DFT results

Ta-Ir-Al compound TaIr3Al2 [P4/mmm, tetragonal] by HISS -> density of states N(E) averaged over approximately E_F ± 0.4 eV 0.236 states/eV per atom